Within LDA, TiV₂S₄Se₂ [#164] is found to have a density of states within about 0.2 eV of the Fermi level of 0.527 states/eV per atom, a spin polarisation near the Fermi level of 6.82 % and a largest spin moment on one atom of 0.633 μB. Cr3Si-type Nb₃Pt was studied in HSE06, where its density of states within about 0.2 eV of the Fermi level equals 0.858 states/eV per atom. Within r2SCAN+D3(BJ)-ATM, beta-Sn [I41/amd] is found to have a density of states within about 0.2 eV of the Fermi level of 0.430 states/eV per atom, a mean Fermi velocity of 13.45 10⁵ m/s, a Drude plasma energy (mean over directions) of 9.059 eV, a Drude plasma energy (in the basal plane) of 9.322 eV, a Drude plasma energy (along c) of 8.509 eV and a resistivity times mean free path, ρλ (mean over directions) of 8.808 10⁻¹⁶ Ω m². InB₃N₂As₂ [#38] was studied in GFN1-xTB (tight binding) (remark: doubtful: it relaxed to a cell whose proportions differ from the given one's by over 8%), where its density of states within about 0.2 eV of the Fermi level equals 0.272 states/eV per atom. Within PBEsol, Al7Sb [P-6m2] is found to have a density of states within about 0.2 eV of the Fermi level of 0.494 states/eV per atom. YTiNb₂Ge₂ [#99] (in the unit cell of YScNb₂Ge₂) was studied in PBEsol, where its density of states within about 0.2 eV of the Fermi level equals 0.862 states/eV per atom, its Drude plasma energy (mean over directions) equals 3.123 eV, its Drude plasma energy (in the basal plane) equals 3.295 eV, its Drude plasma energy (along c) equals 2.745 eV, its resistivity times mean free path, ρλ (mean over directions) equals 16.09 10⁻¹⁶ Ω m² and its resistivity times mean free path, ρλ (in the basal plane) equals 14.46 10⁻¹⁶ Ω m². Within r2SCAN, Ir4Ga3Ge [P4/mmm] is found to have a density of states within about 0.2 eV of the Fermi level of 0.596 states/eV per atom. Ru2N [P63/mmc] was studied in TM, where its density of states within about 0.2 eV of the Fermi level equals 0.945 states/eV per atom.